Computed values

At the level of a mean-field microkinetic model on optB88-vdW//rev-vdW-DF2 (worse than guessing on published processes), thermally activated ALD of Ir on iridium (211) with an Ir(hexafluoroacetylacetonato)(CO)2 half-cycle followed by the HCOOH half-cycle (doses: 10 Pa for 2 s then 100 Pa for 10 s, with 5 s purges, hfac: hexafluoroacetylacetonate) (remark: this model missed its lab check; every site acts as a step edge in the model; the precursor already loosens a ligand as it lands; the model has no sink for the precursor's carbon, so any that stays limits growth; self-limited growth) shows a net Ir gain per ALD cycle at a substrate temperature of 400 °C of 3.9 atoms/nm².